Q: What does HSE06 on r2SCAN geometries give for a Zn atom (bonded to 4 O; 2.97 Å from the defect) at an O vacancy (charge +2; the missing O was bonded to 1 In and 2 Ga; nearest metals Ga at 2.1 Å, In at 2.2 Å, Ga at 2.4 Å, Zn at 3.0 Å and Ga at 3.0 Å) in amorphous InGaZnO4 (cooled at 270 K/ps) (remark: such values missed their lab check; a learned potential made the glass; includes a lasting rearrangement of the glass)?
A: The quadrupole coupling C_Q of ⁶⁷Zn is 9.9 MHz.

Task: estimate the LAK on r2SCAN geometries result for a Zn atom (bonded to 4 O; 2.09 Å from the defect) at an O vacancy holding two H (charge +2; as one H on metal and a hydroxyl; the missing O was bonded to 1 Ga and 3 Zn; nearest metals Ga at 1.7 Å, Zn at 2.0 Å, Zn at 2.1 Å, Zn at 2.4 Å and Ga at 3.3 Å) in amorphous In-Ga-Zn oxide (In:Ga:Zn = 1:3:6) (remark: such values missed their lab check; a learned potential made the glass; includes a lasting rearrangement of the glass).
Answer: quadrupole coupling C_Q of ⁶⁷Zn -16.1 MHz

Q: What does r2SCAN give for a Zn atom (bonded to 4 O at 1.89 to 2.02 Å) in In-Ga-Zn oxide (amorphous, 1:1:2 metal atomic ratio) (defect-free, quenched sample 1) (remark: such values missed their lab check; a learned potential made the glass)?
A: The quadrupole coupling C_Q of ⁶⁷Zn is -15.3 MHz and the field-gradient asymmetry η is 0.78.

Task: estimate the r2SCAN result for a Zn atom (bonded to 4 O; 2.58 Å from the defect) at interstitial H (charge +1; as a hydroxyl; nearest metals Ga at 2.5 Å, Zn at 2.5 Å, Zn at 2.6 Å, Zn at 2.7 Å and In at 2.8 Å) in In-Ga-Zn oxide (amorphous, 1:1:4 metal atomic ratio) (remark: such values missed their lab check; a learned potential made the glass).
Answer: quadrupole coupling C_Q of ⁶⁷Zn -23.6 MHz and field-gradient asymmetry η 0.81

Q: What does HSE06 on r2SCAN geometries give for a Zn atom (bonded to 4 O; 3.65 Å from the defect) at an O vacancy (charge 0; the missing O was bonded to 1 In and 3 Zn; nearest metals Zn at 1.7 Å, Zn at 1.9 Å, In at 2.2 Å, Zn at 2.4 Å and Zn at 3.1 Å) in amorphous InZnO_x (In/Zn = 1/3) (remark: such values missed their lab check; a learned potential made the glass; it may ionize in a larger cell)?
A: The quadrupole coupling C_Q of ⁶⁷Zn is 41.5 MHz.

Q: What does r2SCAN give for a Zn atom (bonded to 4 O; 3.86 Å from the defect) at an O vacancy (charge +2; the missing O was bonded to 2 In and 2 Zn; nearest metals In at 2.2 Å, Zn at 2.3 Å, Zn at 2.4 Å, In at 2.5 Å and In at 3.4 Å) in In-Ga-Zn oxide (amorphous, 4:2:3 metal atomic ratio) (remark: such values missed their lab check; a learned potential made the glass)?
A: The quadrupole coupling C_Q of ⁶⁷Zn is -19.5 MHz and the field-gradient asymmetry η is 0.17.

Q: What does LAK on r2SCAN geometries give for a Zn atom (bonded to 4 O at 1.92 to 2.15 Å) in amorphous InZnO_x (In/Zn = 1/5) (defect-free, quenched sample 1) (remark: such values missed their lab check; a learned potential made the glass)?
A: The quadrupole coupling C_Q of ⁶⁷Zn is 20.8 MHz.

Q: What does r2SCAN with semicore states give for a Zn atom (bonded to 4 O at 1.90 to 2.09 Å) in In-Ga-Zn oxide (amorphous, 5:1:3 metal atomic ratio) (defect-free, quenched sample 1) (remark: such values missed their lab check; a learned potential made the glass)?
A: The quadrupole coupling C_Q of ⁶⁷Zn is -29.4 MHz.